Calculated properties

formula  symmetry  functional  result
CdZn3TeSSe2  Amm2  DFT (LDA)  K_0 62 GPa
intermetallic HfPdNiCu  Pmmm  r2SCAN+rVV10  formation energy -0.35 eV/atom